Simulation summary

* Co3NiSi8 (Cmmm), neutral Ni-on-Co antisite (site 2 of 2), 24-atom cell, from the pure elements: SevenNet-l3i5 (machine-learned potential) formation energy 0.44 eV
* rhombohedral Cu1 Zn1 (R-3m), neutral Zn-on-Cu antisite defect, 32-atom supercell, Cu-rich conditions: PET-MAD-S 1.6 (machine-learned potential) formation energy 0.26 eV
* tetragonal Ca1 Cr1 F4 (I4/mcm), neutral F vacancy, 24-atom supercell, referenced to the pure elements: r2SCAN formation energy 6.10 eV
* trigonal Ga3 N2 P1 (P3m1), neutral Ga-on-N antisite defect (site 3 of 4), 36-atom supercell, referenced to the pure elements: PBEsol formation energy 3.79 eV
* rhombohedral C5 Ti8 (R-3m), neutral C vacancy (site 1 of 3), 26-atom supercell, Ti-rich conditions: SevenNet-l3i5 (machine-learned potential) formation energy 0.71 eV
* cubic C1 Ge7 (P-43m), neutral interstitial C, 32-atom supercell, C-rich conditions: RPBE (remark: doubtful: it includes the strain energy of another functional's geometry) formation energy 2.67 eV
* trigonal Cd3 S1 Se1 Te1 (P3m1), neutral Te-on-Se antisite defect (site 2 of 2), 36-atom supercell, referenced to the pure elements: PBE+D3(BJ) (remark: doubtful: it includes the strain energy of another functional's geometry) formation energy 0.33 eV
* WTiIr2O8 (Immm), neutral O vacancy (next to 1 Ir, 1 Ti and 1 W), 24-atom cell, from the pure elements: r2SCAN formation energy 3.79 eV
* rhombohedral C4 Nb1 Ta1 Ti2 (R3m), neutral Ta-on-Nb antisite defect, 32-atom supercell, referenced to the pure elements: MACE-MPA-0 (machine-learned potential) formation energy -0.27 eV
* alpha-CaAlF5, neutral Al vacancy, 28-atom supercell, referenced to the pure elements: PBE formation energy 16.66 eV
* rhombohedral CuScO2, neutral Sc vacancy, 28-atom supercell, referenced to the pure elements: PBEsol formation energy 10.54 eV
* monoclinic Mo2 Se7 Te1 W2 (Pm), neutral Se-on-W antisite defect (next to 5 Se and 1 Te), 24-atom supercell, referenced to the pure elements: PBE+D3(BJ) formation energy 4.35 eV
* rhombohedral Ge2 Mg1 O6 Zn1 (R3), neutral Ge vacancy (site 1 of 2), 40-atom supercell, referenced to the pure elements: MACE-MPA-0 (machine-learned potential) formation energy 9.77 eV
* trigonal Hf2 S10 Sn1 Zr2 (P-3m1), neutral Li interstitial defect, 45-atom supercell, referenced to the pure elements: r2SCAN (remark: doubtful: it includes the strain energy of another functional's geometry) formation energy -1.54 eV
* trigonal As1 Ga1 In1 N1 (P3m1), neutral As vacancy, 36-atom supercell, referenced to the pure elements: PBEsol formation energy 1.76 eV
* tetragonal As2 Li2 Mg3 S1 (P4/mmm), neutral As vacancy, 32-atom supercell, referenced to the pure elements: r2SCAN (remark: doubtful: it includes the strain energy of another functional's geometry) formation energy 2.13 eV
* Nb2MoSi6 (C222), neutral Mo vacancy, 36-atom cell, from the pure elements: PET-MAD-S 1.6 (machine-learned potential) formation energy 3.47 eV
* Zr2CS MAX phase, neutral Zr vacancy, 32-atom supercell, referenced to the pure elements: PET-OMAD-S (machine-learned potential) formation energy 4.69 eV
* YNbSi4 (Amm2), neutral Y vacancy, 30-atom cell, from the pure elements: PET-MAD-S 1.6 (machine-learned potential) formation energy 3.81 eV
* rhombohedral Al3 In1 O6 (R3), neutral In-on-Al antisite defect (site 2 of 3), 40-atom supercell, referenced to the pure elements: MACE-MPA-0 (machine-learned potential) formation energy 4.38 eV
* 2H-GaCuO2, neutral H interstitial defect, 32-atom supercell, referenced to the pure elements: PBE formation energy 0.83 eV
* ZnWO4 (P2/c), neutral F interstitial, 24-atom cell, from the pure elements: PBE (remark: doubtful: it includes the strain energy of another functional's geometry) formation energy 1.13 eV
* hexagonal Mo1 N1 (P6_3/mmc), neutral Mo vacancy (site 1 of 2), 32-atom supercell, Mo-rich conditions: optB88-vdW (remark: doubtful: it includes the strain energy of another functional's geometry) formation energy 0.87 eV
* 2H-MoS2, neutral S-on-Mo antisite defect, Mo-rich chemical potentials, 24 atoms per supercell, biaxial ε∥ = +1% in (0001): r²SCAN+rVV10 (remark: doubtful: it includes the strain energy of another functional's geometry) formation energy 7.84 eV